Compound  Space group  Case  Method  Remark  Result
tetragonal Ta$_{4}$N$_{5}$ (tantalum nitride)  I4/m  dissolved Ti, chemical potentials bounded by the elemental phases or spontaneous vacancy formation, competing compounds not considered  optB86b-vdW on r2SCAN geometries  not checked against measurements  equilibrium activation energy for diffusion by the interstitial mechanism, relative to its most stable site (Ta-rich limit) 5.23 eV; equilibrium activation energy for diffusion by the interstitial mechanism, relative to its most stable site (N-rich limit) 7.76 eV
amorphous multicomponent oxide with In, Ga and Zn cations in a mole ratio of 2:1:2  -  In atom (bonded to 5 O at 2.04 to 2.20 Å), quenched, defect-free, sample ID 6  HSE06 on r2SCAN geometries  such values missed their lab check, which had only other elements; a learned potential made the glass  ¹¹⁵In nuclear quadrupole coupling constant (C_Q) 264 MHz
the reaction TaI5* → TaI4* + I* on Al-terminated Al3Ta(110) precovered with 7.2 CH3 per nm²  -  1.4 nm² cell  rev-vdW-DF2  this method missed its lab check on clean surfaces' barriers; the layer has a lower arrangement that the search missed; the layer rearranges into a higher form than its reference, and a lower one may exist; only an estimate, as no saddle converged  E$_{TS}$ − E$_{IS}$, with the adsorbed reactant as initial state 0.22 eV
bilayer of WSiGeN4 (N-Si-N-W-N-Ge-N from the bottom) on MoSi2N4 sliding from AbBcBbA BaAcAaB to AbBcBbA CbBaBbC stacking  -  sites labeled bottom to top, uppercase for anions and lowercase for cations, strained to the same lattice parameter  LDA  not checked against measurements; the LDA lacks long-range dispersion  interlayer binding energy (in AbBcBbA BaAcAaB stacking) 12.86 meV/Å²
β-Si$_{3}$N$_{4}$(0001) with a mixed termination of 6.0 NH$_{2}$ nm⁻² and 6.0 NH nm⁻²  -  etch step (*N)2(*NH)SiCl + H2O(g) → (*N)2(*NH)Si(OH) + HCl(g) (H2O replacing Cl), A$_{cell}$ = 1.50 nm²  HSE06-D3(BJ)//r2SCAN+rVV10  r2SCAN+rVV10 missed its lab check on barriers; the saddle may be that of another motion  intrinsic activation barrier (referenced to the adsorbed reactants) 1.73 eV; transition-state energy relative to the separated reactants 1.32 eV; transition-state energy relative to the adsorbed products 1.48 eV
a free-standing (101) film of 8 cation layers cut from polar orthorhombic (Pca21) ZrO2  -  polar axis c, with 5 H2O taken up on each face per 37 Å² cell  r2SCAN+rVV10  not checked against measurements; it may have no barrier to the lower form; only metastable  polar displacement at the film centre normalised to bulk, projected on the bulk polarisation direction 44 %; magnitude of the in-plane cation off-centering relative to the anions at the slab center 0.128 Å; mid-film polar displacement δ$_{z}$ (cations relative to anions, z toward the positive face) 0.056 Å
a-In-Ga-O (cation ratio In:Ga = 1:5)  -  In atom (bonded to 6 O at 2.11 to 2.32 Å), quenched, defect-free, sample ID 4  HSE06 on r2SCAN geometries  such values missed their lab check, which had only other elements; a learned potential made the glass  ¹¹⁵In nuclear quadrupole coupling constant (C_Q) -230 MHz
gas-phase ion-pair formation e⁻ + GaCl2(SMe) → GaCl2⁻ + SMe⁺ (rearranged) + e⁻  -  -  B2GP-PLYP-D3(BJ)//ωB97X-D3(BJ)  not checked against measurements  thermochemical threshold at 0 K 8.16 eV